Calculated properties

NaLi2PBr6 (space group R-3, #148) was studied in HSE (remark: doubtful), where its mean electron effective mass equals 1.64 electron masses.
Within r²SCAN, Mg2MnHgTe4 (space group P3m1, #156) (remark: not the ground state) is found to have a mean electron effective mass of 0.15 electron masses.
Within GGA-PBEsol, AlGe2Sb (space group I-42d, #122) (remark: doubtful: the gap is so narrow that the bands may be inverted) is found to have a mean electron effective mass of 0.13 electron masses.
Within r²SCAN, RbZnP (space group P63/mmc, #194) (remark: doubtful) is found to have a mean electron effective mass of 0.18 electron masses.